First-principles data

formula  symmetry  system  method  remark  result
monoclinic NiAgCu2  P2/m, #10  under biaxial strain of -1% in the (100) plane  EAM (force field)  -  volume per atom 13.2 Å³/atom
monoclinic ordered PbSe0.6Te0.4  C2/m, #12  at 1.5 GPa  DFT-HSE06  -  theoretical smallest direct gap 0.876 eV
trigonal Ta3Nb2CrC6  P3m1, #156  ε_[1-100] = -3%, uniaxial  DFT-PBEsol  -  a-axis lattice constant 3.062 Å; lattice parameter c 15.14 Å; density 11.32 g/cc; mean NN distance 2.155 Å; shortest bond length from C to its first coordination sphere 2.068 Å; longest center-to-vertex distance in the C coordination polyhedron 2.232 Å
rhombohedral V2WFe2  R-3m, #166  -  MACE-MPA-0 (machine-learned potential)  without LO-TO splitting  maximum zone-center phonon frequency (no LO-TO splitting) 224 cm^-1
triclinic C18H4I4N4S4  P-1, #2  at 2 GPa  DFT (LDA)  doubtful  CBM effective mass 1.20 m₀
rhombohedral SrMgAg4Sn2  R-3m, #166  -  OFR2  doubtful: it includes the strain energy of another functional's geometry  formation energy from the elements -0.20 eV/atom
rhombohedral ordered Hg0.25Zn0.75S0.25Te0.75  R3m, #160  under biaxial strain of +0.75% in the (0001) plane  DFT-r2SCAN  -  energy difference ΔE with respect to the unstrained lattice 0.837 meV atom⁻¹; average in-plane stress (tensile positive) 0.693 GPa
Pb2Cd2HgSe5  Cm  -  DFT-PBEsol  -  formation energy from the elements -0.36 eV/atom
monoclinic Ag2CdSiS3Te  Cm, #8  under biaxial strain of +1.6% in the (001) plane  HLE17  -  orientationally averaged effective hole mass (harmonic average) 1.019 m₀
monoclinic Cu2CdSiS4  C2, #5  -  DFT-r2SCAN  -  total-energy difference E − E(ordered I-42m) 20.12 meV atom⁻¹
monoclinic ordered Ge5Sn1.5Si0.5C  Cm, #8  ε_[010] = +2.4%, uniaxial  DFT-r2SCAN  -  density of states within about 0.4 eV of the Fermi energy 0.143 states/eV per atom; energy difference ΔE with respect to the unstrained lattice 4.166 meV atom⁻¹; tension-positive uniaxial stress 2.632 GPa
TaWN2  P-6m2  -1.2% biaxial strain in the (0001) plane  DFT-r2SCAN  -  density of states within about 0.2 eV of the Fermi energy 0.390 states/eV per atom; average electron speed at the Fermi level 5.732 10⁵ m/s; energy difference ΔE with respect to the unstrained lattice 6.948 meV atom⁻¹; average in-plane stress (tensile positive) -9.214 GPa
triclinic C2H8ClNOGe  P-1, #2  at 4.5 GPa  HSE06+BSE  -  binding energy of the lowest zero-momentum exciton 1.148 eV; lowest bright exciton energy 4.686 eV; index of refraction at 589 nm (excitons included) 1.885
Y3Pd2Mg4  C2/m  -  DFT-r2SCAN  -  density of states within about 0.2 eV of the Fermi energy 0.532 states/eV per atom
Cr3Au5  Cmmm  +1.5% biaxial strain in the (001) plane  DFT-PBEsol  not the ground state  net magnetic moment μ 1.52 μB per atom
monoclinic Ru4Cu3Al3  Cm, #8  under biaxial strain of +1.6% in the (001) plane  DFT-PBEsol  -  density of states within about 0.2 eV of the Fermi energy 0.868 states/eV per atom; energy difference ΔE with respect to the unstrained lattice 4.307 meV atom⁻¹; average in-plane stress (tensile positive) 3.416 GPa